| compound | symmetry | case | functional | remark | result | measured |
|---|---|---|---|---|---|---|
| Pb3Sn2SeTe4 | I4mm | at 1.5 GPa | r2SCAN | - | mean atomic volume 31.8 Å³/atom | - |
| wurtzite GaN | P63mc | +1% biaxial strain in the (11-20) plane | HSE06 | - | calculated minimum vertical band gap 3.022 eV | unstrained GaN (P63mc): band gap = 3.45 eV (298 K, direct) |
| tetragonal Co2AgBO4 | I-42m, no. 121 | - | PBEsol | not the ground state | lowest zone-center optical phonon frequency (negative if imaginary) 89.83 cm^-1 | - |
| trigonal Zn5Be3S7Se | P3m1, no. 156 | - | HSE06 | - | calculated band gap 3.16 eV | - |
| hexagonal Zr2N2Se | P63/mmc, no. 194 | -0.5% biaxial strain in the (0001) plane | HSE06 | without LO-TO splitting | highest phonon wavenumber at q = 0 (without LO–TO splitting) 663 cm^-1 | - |
| tetragonal Zn2Cu4Ca | I4/mmm, no. 139 | - | PBEsol | - | near-Fermi-level density of states (DOS, window half-width ≈ 0.2 eV) 0.351 states/eV per atom; Voigt–Reuss–Hill shear modulus 36.42 GPa; modulus of elasticity (Hill average) 97.31 GPa; elastic constant C11 146.2 GPa; elastic constant C12 89.67 GPa; elastic constant C13 58.15 GPa | - |
| hexagonal Ru5Ta | P-62m, no. 189 | - | PET-OMAD-S (machine-learned potential) | - | mean atomic volume 14.0 Å³/atom | - |
| cubic In2PdF6 | Fm-3m, no. 225 | - | LDA | - | lowest zone-center optical phonon frequency (negative if imaginary) 41.05 cm^-1 | - |
| monoclinic BiIn2SbSe4Te2 | Cm, no. 8 | - | r2SCAN | - | calculated band gap 0.36 eV | - |
| monoclinic Ca3Sr3GeO8 | C2/m, no. 12 | - | r2SCAN | - | average ε∞ 3.404; n_avg (long-wavelength limit, mean over directions) 1.845 | - |
| orthorhombic Pt3TaSc2 | Immm, no. 71 | - | AM05 | doubtful: it includes the strain energy of another functional's geometry | heat of formation -0.92 eV atom⁻¹ | - |
| hcp Ag | P63/mmc, no. 194 | +2% biaxial strain in the (11-20) plane | PET-OMat-S (machine-learned potential) | - | lowest zone-center optical phonon frequency (negative if imaginary) 57.01 cm^-1 | - |
| Li2HgSiSe4 | I-42m | - | HISS | - | mh* (harmonic average over directions) 1.436 mₑ; Voigt–Reuss–Hill shear modulus 18.00 GPa; modulus of elasticity (Hill average) 47.03 GPa; elastic constant C11 62.68 GPa; elastic constant C12 40.37 GPa; elastic constant C13 29.17 GPa | - |
| SrNiSeO6 | P312 | at 4 GPa | PBEsol | doubtful | average ε∞ 5.941; n_avg (long-wavelength limit, mean over directions) 2.438 | - |
| trigonal V2O | P-3m1, no. 164 | - | r2SCAN+SOC | - | near-Fermi-level density of states (DOS, window half-width ≈ 0.2 eV) 0.649 states/eV per atom | - |
| cubic FeCo2Si | Fm-3m, no. 225 | +0.75% biaxial strain in the (001) plane | HSE06 | - | mean atomic volume 11.2 Å³/atom | - |